First-principles data

Compound	Space group	System	Theory	Remark	Effective mass of electrons [m_e]	observed
AlBNP	P3m1, No. 156	uniaxial strain ε = +0.5% along [112̄0]	DFT-LDA	-	0.42	-
In₄P₃Sb	I4̄2m, No. 121	-	DFT-LDA	doubtful: the gap is so narrow that the bands may be inverted	0.02	-
MgCd₃S₄	P4̄m2, No. 115	-	DFT (PBEsol)	-	0.16	-
MgGeO₂	R3̄m, No. 166	-	DFT (PBEsol)	-	0.50	-
zinc-blende GaP	F-43m	-0.8% biaxial strain in the (001) plane	DFT (PBEsol)	-	0.30	unstrained GaP (F-43m): electron mass = 0.35 m_e (298 K)
ceria (cerium dioxide)	-	ε_biax = -0.75% in the (001) plane	MS2	doubtful	3.11	-
BaLiAs	P6̄m2, No. 187	-	DFT-LDA	-	0.12	-
NaKTe	P4/nmm, No. 129	-	DFT-LDA	-	0.21	-